First-principles data

* monoclinic Ca1 Ge4 In1 La3 Sn1 [Pm, no. 6]: MS2 theoretical band gap 0.00 eV
* monoclinic O6 Th1 Ti1 Zr1 [Cm, no. 8]: hybrid DFT (HSE06) lattice parameter a 10.26 Å, b-axis length 3.889 Å, c lattice constant 7.131 Å, volumetric mass density 6.284 g/cm^3, average distance from each atom to its closest neighbor 1.992 Å, lattice parameter β (conventional cell) 119.8 deg
* CdGePAs [Cc]: GLLB-SC electron effective mass m* 0.05 m_e
* monoclinic Ga1 I5 Na4 (010) surface [C2/m, no. 12], thickness t = 9.1 Å: hybrid DFT (HSE06) average distance from each atom to its closest neighbor 3.096 Å, slab thickness d between the centres of the outermost atoms 7.168 Å, shortest interatomic distance d_min 3.065 Å
* trigonal Al6 Os1 Re1 U4 [P-3m1, no. 164]: rVV10 (remark: doubtful: the cells may differ in a second way, such as a distortion that only some of them made, so their differences needn't come from the stated change) total magnetic moment per atom 0.69 Bohr magnetons per atom
* orthorhombic Mo1 Se6 Te2 W3 [Pmm2, no. 25], I-on-Te substitution, 1-in-4 replacement: r2SCAN+D3(BJ) lattice parameter a 3.353 Å, b-axis length 13.36 Å, c lattice constant 5.822 Å, average nearest-neighbor distance at the 3-coordinate dopant site 2.750 Å, atomic volume change ΔΩ/Ω_0 -0.382 %
* tetragonal La1 Nb1 O1 P1 (100) surface [P4/nmm, no. 129], thickness t = 6.0 Å: DFT (r2SCAN) work function Φ 3.25 eV
* orthorhombic silver(I) selenate (001) surface [Fddd, no. 70], thickness t = 12.5 Å: hybrid DFT (HSE06) average distance from each atom to its closest neighbor 1.851 Å, slab thickness d between the centres of the outermost atoms 11.47 Å, shortest interatomic distance d_min 1.644 Å